DFT results

When the band of the Ge-H stretch of GeH bonded to three Ge (one mode per cell) at the reacting site before the step AsH3(g) → AsH2* + H* (at two bonded surface atoms (bare Ge and bare Ge)) on otherwise H-covered Ge(110) (1.4 nm² cell) is calculated with PBEsol, the harmonic frequency ω is 1958 cm⁻¹.
We ran HSE06 at r²SCAN's lattice on a complex of an interstitial N atom and an interstitial N atom in baddeleyite-type HfO₂ (charge +4, Ci symmetry, local vibrational mode: the 3rd highest of 5, shared by the defect's N and N) (remark: its lab check passed, but had no case like this) and found that its harmonic frequency ω is 1009 cm⁻¹.
We ran r2SCAN on C at the Si position in β-Si₃N₄ (charge +1, Cs symmetry, local vibrational mode: the highest of 2, mainly a stretch of N-C) and found that its harmonic frequency ω is 1273 cm⁻¹, its harmonic frequency with ¹³C substituted for ¹²C at the defect C atom is 1243 cm⁻¹ and its harmonic LVM frequency for ¹⁵N instead of ¹⁴N at one nitrogen located 1.38 Å from the defect carbon is 1264 cm⁻¹.
When the band of the skeletal bend at C bonded to three C and Hf (mixed with the skeletal bend at CH bonded to two C and Hf; one mode per cell) at the reacting site after the step O-H* + Hf(MeCp)2Me(OMe) → O-Hf(MeCp)2(OMe)* + CH4 on hydroxyl-covered (0001) face of alpha-Al₂O₃ with 15.3 bridged OH groups/nm² (1.4 nm² surface cell) is calculated with rev-vdW-DF2 (remark: such values missed their lab check in r2SCAN+rVV10; the product may have lower forms), the harmonic frequency ω is 605 cm⁻¹.
When gaseous GaClBr⁺ (singlet, cation of: bromochlorogallium) is calculated with ωB97X-D3(BJ), the mode 1 harmonic frequency (4 modes sorted low to high) is 104 cm⁻¹, the mode 2 harmonic frequency (4 modes sorted low to high) is 104 cm⁻¹, the mode 3 harmonic frequency (4 modes sorted low to high) is 330 cm⁻¹ and the mode 4 harmonic frequency (4 modes sorted low to high) is 574 cm⁻¹.
When the band of the symmetric Si-C stretch of CH3 bonded to Si (mixed with the bend of NH bonded to two Si; one mode per cell) at the reacting site after the step N-H* + SiMe3(NMe2) → N-SiMe3* + HNMe2 on NH₂/H-terminated Si(100)-(2×1) (one of each per dimer, all NH₂ on the same side of the dimer row) (1.2 nm² surface cell) is calculated with r²SCAN+rVV10 (remark: the product may have lower forms), the harmonic frequency ω is 591 cm⁻¹ and the harmonic freq. (deuterated, H → D) is 525 cm⁻¹.
When F on O's site next to a vacancy of Hf in HfSiO4 in I41/amd (charge -3, Cs symmetry, local vibrational mode: the only one, mainly a stretch of Si-F, in a phonon gap) is calculated with r2SCAN (remark: its lab check passed, but had no case like this), the harmonic frequency ω is 827 cm⁻¹ and the harmonic vibrational frequency with silicon-30 substituted for silicon-28 at a site 1.62 Å from the defect's fluorine atom is 817 cm⁻¹.
When the band of the twist of CH2 bonded to C and Si (mixed with the rock of CH3 bonded to C; the higher in wavenumber of 2 such; one mode per cell) at the reacting site after the step O-H* + Si(nPr)Cl3 → O-Si(nPr)Cl2* + HCl on α-cristobalite SiO2(101) with 4.9 single silanols per nm² (1.6 nm² cell) is calculated with rev-vdW-DF2 (remark: such values missed their lab check in r2SCAN+rVV10; the product may have lower forms), the harmonic frequency ω is 1195 cm⁻¹.
When a complex of an interstitial H atom and a C antisite on the Si site in 4H-SiC in P6₃mc, No. 186 (4H polytype, charge +1, Cs symmetry, local vibrational mode: the 2nd highest of 6) is calculated with PBEsol at r²SCAN's lattice (remark: may lie within the host's longitudinal optical band), the ω_harm (96-site cell, 1 k-point) is 1014 cm⁻¹.
When Si at the Ga position in wurtzite GaN in P6₃mc, No. 186 (charge +1, C3v symmetry, local vibrational mode: the highest of 5, 2-fold degenerate) is calculated with PBEsol at r²SCAN's lattice (remark: may lie within the host's longitudinal optical band), the harmonic frequency ω is 759 cm⁻¹.
We ran RPBE at r²SCAN's lattice on a complex of Zn at the In position and N at the O position in cubic In₂O₃ (charge +1, C1 symmetry, local vibrational mode: the only one, mainly a stretch of O-N) (remark: its lab check passed, but had no case like this) and found that its harmonic frequency ω is 971 cm⁻¹.
When C at the O position in rutile SnO₂ (charge +2, C1 symmetry, local vibrational mode: the highest of 3, mainly a stretch of O-C) is calculated with RPBE at r²SCAN's lattice (remark: its lab check passed, but had no case like this), the harmonic frequency ω is 1362 cm⁻¹.
We ran PBEsol at r²SCAN's lattice on interstitial C in zinc-blende SiGe in F-43m (an ordered alloy, charge +1, C2v symmetry, local vibrational mode: the 2nd highest of 4, mainly a stretch of Ge-C) and found that its ω_harm (64-site cell, 1 k-point) is 685 cm⁻¹.
We ran rev-vdW-DF2 on the band of the wag of OH2 bonded to Al (the higher in wavenumber of 2 such; 2 modes per cell) on AlN(0001) with a full mixed monolayer on the first-layer Al atoms (75% OH, 25% H₂O) (1.0 nm² surface cell) (remark: the slab has an unscreened polarization field) and found that its intensity-weighted band center in the harmonic approximation is 1057 cm⁻¹.
When the band of the C-H stretch of CH3 bonded to Ru and Si (the highest in wavenumber of 3 such; 2 modes per cell) at the reacting site before the step Cl* + SiMe3* → SiMe3Cl (earlier: SiMe3Cl dissociates at its bond to Cl) on bare ruthenium (0001) substrate (1.0 nm² surface cell) is calculated with PBEsol (remark: such values missed their lab check in r2SCAN+rVV10), the intensity-weighted band center in the harmonic approximation is 2963 cm⁻¹.
When a complex of an interstitial H atom and C at the O position in monoclinic ZrO₂ (charge +1, at a 3-fold site of O, C1 symmetry, local vibrational mode: the highest of 3, mainly a stretch of C-H) is calculated with PBEsol at r²SCAN's lattice, the harmonic frequency ω is 2961 cm⁻¹.
When gaseous SeOBr2⁻ (doublet, anion of: dibromooxoselenium) is calculated with ωB97X-D3(BJ), the mode 1 harmonic frequency (6 modes sorted low to high) is 70 cm⁻¹, the mode 2 harmonic frequency (6 modes sorted low to high) is 76 cm⁻¹, the mode 3 harmonic frequency (6 modes sorted low to high) is 149 cm⁻¹, the mode 4 harmonic frequency (6 modes sorted low to high) is 154 cm⁻¹, the mode 5 harmonic frequency (6 modes sorted low to high) is 269 cm⁻¹ and the mode 6 harmonic frequency (6 modes sorted low to high) is 966 cm⁻¹.
We ran ωB97X-D3(BJ) on gaseous ZrClBr2⁻ (triplet, anion of: dibromochlorozirconium) (remark: a ground state's spin is unsure) and found that its mode 1 harmonic frequency (6 modes sorted low to high) is 32 cm⁻¹, its mode 2 harmonic frequency (6 modes sorted low to high) is 52 cm⁻¹, its mode 3 harmonic frequency (6 modes sorted low to high) is 52 cm⁻¹, its mode 4 harmonic frequency (6 modes sorted low to high) is 208 cm⁻¹, its mode 5 harmonic frequency (6 modes sorted low to high) is 228 cm⁻¹ and its mode 6 harmonic frequency (6 modes sorted low to high) is 342 cm⁻¹.
We ran r2SCAN on a complex of Si at the Hf position and C at the O position in ordered Hf₀.₅Zr₀.₅O₂ in Pc, No. 7 (polar orthorhombic phase, Hf and Zr in alternate (001) planes, charge +4, at a 4-fold site of O, C1 symmetry, local vibrational mode: the 5th highest of 5) (remark: its lab check passed, but had no case like this; may lie within the host's longitudinal optical band) and found that its harmonic frequency ω is 813 cm⁻¹, its harmonic frequency with ¹³C substituted for ¹²C at the defect C atom is 809 cm⁻¹, its harmonic vibrational frequency with silicon-30 substituted for the defect's silicon-28 atom is 811 cm⁻¹ and its harmonic LVM frequency with one ¹⁶O located 1.68 Å from the defect Si replaced by ¹⁸O is 797 cm⁻¹.
When N on O's site next to Zn on Ga's site in InGaZnO4 in P2/m (Ga and Zn ordered in rows, charge +3, C1 symmetry, local vibrational mode: the 2nd highest of 3, an asymmetric O-N-O stretch) is calculated with RPBE at r²SCAN's lattice (remark: its lab check passed, but had no case like this), the harmonic frequency ω is 892 cm⁻¹.